formula & space group & functional & remark & energy of mixing from AlBN2 and InBN2 in the P3m1 structure [meV/atom] \\
\hline
trigonal Al$_2$InB$_3$N$_6$ & P31m & SCAN & doubtful: it includes the strain energy of another functional's geometry & 13.01 \\
trigonal AlIn$_2$B$_3$N$_6$ & P31m & LDA & doubtful: the cell and its end members may not have kept one structure & 11.91 \\